{"compound": "gas-phase dissociation LaCp → La + Cp", "method": "CCSD(T)//ωB97X-D3(BJ)", "remark": "not checked against measurements; a ground state's spin is unsure; spin-contaminated; an atom's spin-orbit lowering may be too small", "bond strength (BDE, 0 K) [eV]": 4.10}
{"compound": "single Hf adatom on the Si-terminated (021) surface of C49-HfSi2", "system": "ideal, unreconstructed surface", "method": "DFT (r2SCAN)", "remark": "this method missed its lab check on pure metals' adatoms; a lower path may exist; uses lower magnetic states in which it wasn't relaxed; another, rearranged cut of this plane is lower; this ideal face wouldn't be stable in equilibrium", "migration barrier parallel to [100] [eV]": 1.46, "total activation energy of diffusion (E_form + E_mig) in the [100] direction, stoichiometric crystal at 300 °C [eV]": 3.52, "migration energy perpendicular to [100] [eV]": 2.04, "E_a of diffusion ⊥ [100], formation energy included, stoichiometric crystal at 300 °C [eV]": 4.10}
{"compound": "organosilicate glass (SiCOH) with CH2 as a quarter of its bridges (modelled as Si32C16O48H32)", "system": "one H2O molecule, at one cell's bottleneck, in a ring of 9 Si, 1 C and 8 O atoms, centred 2.16 Å from the nearest atom of the undisturbed glass, closest contact H to O 1.68 Å, at the transition state", "method": "r2SCAN+rVV10", "remark": "the glass is a bond-switching model", "net Bader charge on the molecule [e]": -0.02, "internuclear distance of the longest bond in the molecule [Å]": 0.969, "maximum atomic displacement of the glass [Å]": 0.36, "distortion energy of the glass matrix [eV]": 0.41}
{"compound": "Co", "space_group": "Fm-3m, no. 225", "system": "freestanding 0.49-nm-thick (110)-oriented thin film, 4 monolayers", "method": "r2SCAN on rescaled PBEsol geometries", "remark": "this method missed its lab check on elements' work functions", "work function Φ [eV]": 4.44}